Calculated properties

Al on Ga's site near the interface of amorphous SiO2 on β-Ga2O3(-201), 2.5 Å into the β-Ga2O3 from interface 1 | HISS (remark: one site in one model; a metastable level in HSE06; the same calculation in HSE06 missed its lab check) | E(+1/0) − E_V(β-Ga2O3) 1.35 eV